DFT results

## monoclinic MgInSn (#10)
r2SCAN meta-GGA results
average volume per atom: 24.5 Å³ per atom

## tetragonal Ca2NiSn8 (#123)
r2SCAN meta-GGA results
average volume per atom: 24.9 Å³ per atom

## La3Pd2Cu (P4/mmm)
r2SCAN meta-GGA results
average volume per atom: 24.6 Å³ per atom

## C7H5Br2NO (P212121)
r2SCAN+rVV10 results
average volume per atom: 12.7 Å³ per atom